DFT results

Crystal; Method; Valence-band separation E_v1 − E_v2 [eV]
β-NaOH·4H2O; r2SCAN+rVV10; 0.00